Simulation summary

Calculations on interstitial Ta in BN [F-43m] with r2SCAN (remark: the guest may have taken a host atom's site) yield a distance between Ta and its nearest neighbor N in the +5 charge state of 1.84 Å and a distance between Ta and its nearest neighbor N in the +4 charge state of 1.84 Å. With r2SCAN, we obtain for Ta at an interstitial site in 2H-aluminium nitride (remark: this charge state isn't settled) a distance between Ta and its nearest neighbor N in the +2 charge state of 2.18 Å and a distance between Ta and its nearest neighbor N in the +1 charge state of 2.20 Å.